DFT results

MACE-MPA-0 (machine-learned potential) predicts that trigonal LaPt2PdSi2 (P-3m1) has a modulus of rigidity (Hill average) of 38.71 GPa, a VRH Young's modulus of 105.7 GPa, a C11 of 222.6 GPa, a C12 of 132.2 GPa, a C13 of 87.25 GPa and a C33 of 157.7 GPa.